DFT results

When the europium titanium germanide EuTiGe2 [Cmmm] is calculated with PBE+U, the maximum atom-resolved spin moment is 6.710 μB.

When the yttrium manganese vanadium oxide Y2MnVO6 [P21/c] is calculated with PBE+U, the maximum atom-resolved spin moment is 3.920 μB.